Compound  Space group  Method  Result
Ba₆AsPo₂I₃  C2/m, monoclinic  r2SCAN+rVV10  Ba 5d partial density of states at the Fermi level per eV per Ba atom 0.71; As 4s partial density of states at the Fermi level per eV per As atom 0.002; As 4p partial density of states at the Fermi level per eV per As atom 0.046; Po 6p partial density of states at the Fermi level per eV per Po atom 0.039; I 5p partial density of states at the Fermi level per eV per I atom 0.032
Ba₃Ca₂Sb₄  C2/m, monoclinic  r2SCAN+rVV10  Ba 5d partial density of states at the Fermi level per eV per Ba atom 0.052; Ca 3d partial density of states at the Fermi level per eV per Ca atom 0.021; Sb 5s partial density of states at the Fermi level per eV per Sb atom 0.007; Sb 5p partial density of states at the Fermi level per eV per Sb atom 0.075
SrRuAsF  P4/nmm, tetragonal  r2SCAN  Sr 4d partial density of states at the Fermi level per eV per Sr atom 0.057; Ru 4d partial density of states at the Fermi level per eV per Ru atom 0.59; As 4s partial density of states at the Fermi level per eV per As atom 0.002; As 4p partial density of states at the Fermi level per eV per As atom 0.11; F 2p partial density of states at the Fermi level per eV per F atom 0.002
ZrMnRh₂  Fm3̄m, cubic  r2SCAN  Zr 4d partial density of states at the Fermi level per eV per Zr atom 0.39; Mn 3d partial density of states at the Fermi level per eV per Mn atom 0.090; Rh 4d partial density of states at the Fermi level per eV per Rh atom 0.22
Ag₃RhBr₂F₆  C2/m, monoclinic  r2SCAN  Ag 4d partial density of states at the Fermi level per eV per Ag atom 0.39; Rh 4d partial density of states at the Fermi level per eV per Rh atom 1.14; Br 4p partial density of states at the Fermi level per eV per Br atom 0.52; F 2p partial density of states at the Fermi level per eV per F atom 0.15
LaPt₂Ga  P6₃/mmc, hexagonal  r2SCAN  La 5d partial density of states at the Fermi level per eV per La atom 0.47; La 4f partial density of states at the Fermi level per eV per La atom 0.076; Pt 5d partial density of states at the Fermi level per eV per Pt atom 0.16; Ga 4s partial density of states at the Fermi level per eV per Ga atom 0.053; Ga 4p partial density of states at the Fermi level per eV per Ga atom 0.52
MgCr₂Al₁₀  Cmcm, orthorhombic  r2SCAN  Cr 3d partial density of states at the Fermi level per eV per Cr atom 0.82; Al 3p partial density of states at the Fermi level per eV per Al atom 0.24
Ba₃Au₂Si₄  C2/m, monoclinic  r2SCAN  Ba 5d partial density of states at the Fermi level per eV per Ba atom 0.75; Au 5d partial density of states at the Fermi level per eV per Au atom 0.15; Si 3p partial density of states at the Fermi level per eV per Si atom 0.62